Calculated properties

formula & case & functional & remark & result \\
\hline
monolayer SnSe2 on a polar monolayer of CuBiP2Se6 & √3×√3 on 1×1 cells, rotated by 30°, the polar layer strained to fit, the polar layer's dipole away from SnSe2, which lies on its side without the Cu & rev-vdW-DF2 & not checked against measurements; sensitive to the choice of valence shells & interlayer binding energy 17.99 meV/Å²; interlayer spacing between the facing atomic planes 3.030 Å \\
ZrSSe(S-Zr-Se)/ZrS₂ on sliding AbC AbC → AbC BcA, ZrSSe on top and its atoms listed from the bottom & stacking listed bottom to top, anions in uppercase, layers strained to a common in-plane lattice constant & r²SCAN+rVV10 & not checked against measurements & interlayer binding energy (in AbC AbC stacking) 16.90 meV/Å²; sliding barrier (out of AbC AbC stacking) 25.58 meV per unit cell; sliding barrier per area (out of AbC AbC stacking) 2.153 meV/Å²; sliding barrier (out of AbC BcA stacking) 3.97 meV per unit cell; peak interlayer shear stress (out of AbC AbC stacking) 410 MPa \\
bilayer of GaSe-type GaInS2 (S-Ga-In-S from the bottom) on HfSe2 sliding from AbC AccA to AbC BaaB stacking & stacking listed bottom to top, anions in uppercase, layers strained to a common in-plane lattice constant & optB86b-vdW & not checked against measurements; sensitive to the choice of valence shells & interlayer binding energy (in AbC AccA stacking) 20.26 meV/Å²; sliding barrier (out of AbC AccA stacking) 19.90 meV per unit cell; sliding barrier per area (out of AbC AccA stacking) 1.655 meV/Å²; sliding barrier (out of AbC BaaB stacking) 9.57 meV per unit cell; peak interlayer shear stress (out of AbC AccA stacking) 347 MPa \\
PtSe₂ monolayer supported on a polar α-In₂Se₃-like Al₂Se₃ monolayer & 1×1 on 1×1 supercell, polar layer strained to match, polarization pointing away from PtSe₂, which sits on the sixfold-coordinated side & rev-vdW-DF2 & not checked against measurements; sensitive to the choice of valence shells & interlayer binding energy 18.80 meV/Å²; interlayer spacing between the facing atomic planes 3.020 Å \\
SnSe₂ monolayer supported on a polar α-In₂Se₃-like In₂Te₃ monolayer & 2×2 on √3×√3 R30°, polar layer lattice-matched by strain and polarized away from SnSe₂, contact on its octahedral side & r²SCAN+rVV10 & not checked against measurements & interlayer binding energy 12.30 meV/Å²; interlayer spacing between the facing atomic planes 3.550 Å; electrostatic potential step (vacuum above minus below) -1.009 V; electron transfer from the polar layer to SnSe2 1.63 ×10¹² cm⁻² \\
bilayer of α-In2Se3-type Ga2Te3 (fourfold side down) on α-In2Se3-type Ga2Te3 (fourfold side up) sliding from AcBbA BaAcB to AcBbA CbBaC stacking & stacking sequence read from the bottom up, capital letters denote anions & optB86b-vdW & not checked against measurements; rough, as the gap is nearly or fully closed; a layer's own planes slip at some shifts, so it may keep its form only by symmetry; sensitive to the choice of valence shells & interlayer binding energy (in AcBbA CbBaC stacking) 19.42 meV/Å² \\
6L-MoS₂, AbA CaC AbA CaC AbA BcB stacked & stacking sequence read from the bottom up, capital letters denote anions & rev-vdW-DF2 & not checked against measurements; this method probably binds layers somewhat too strongly & interlayer binding energy (per interface) 22.66 meV/Å² \\
an antiparallel bilayer of GaSe-type AlS sliding from AbbA BaaB to AbbA CbbC stacking & sites lettered from the bottom, anions in capitals & optB86b-vdW & not checked against measurements; this method probably binds layers somewhat too strongly & interlayer binding energy (in AbbA BaaB stacking) 19.64 meV/Å²; sliding barrier (out of AbbA BaaB stacking) 12.42 meV per unit cell; sliding barrier per area (out of AbbA BaaB stacking) 1.130 meV/Å²; sliding barrier (out of AbbA CbbC stacking) 10.97 meV per unit cell \\